Simulation summary

| formula | symmetry | theory | intensity reflection coefficient at 450 nm [%] | intensity reflection coefficient at 550 nm [%] | intensity reflection coefficient at 633 nm [%] | intensity reflection coefficient at 650 nm [%] |
|---|---|---|---|---|---|---|
| CuPdY$_2$ | No. 123 | DFT (r2SCAN) | 33 | 44 | 54 | 56 |